DFT results

[HSE06 hybrid DFT] single oxygen vacancy near the interface between (100)-oriented orthorhombic Hf₀.₅Zr₀.₅O₂ and the amorphous SiO₂ beneath it, 0.3 Å into the orthorhombic Hf0.5Zr0.5O2 from interface 2, at a site bonded to 1 Hf + 1 Si + 1 Zr (remark: one site in one model; this method missed its lab check; includes rebonding): vertical level above valence band of orthorhombic Hf0.5Zr0.5O2 (charge -2 to -1) = 4.26 eV, Franck-Condon shift in the final state of the -2 → -1 charge transition = 1.18 eV, configuration coordinate displacement ΔQ for the -1/-2 transition = 5.7 amu^½ Å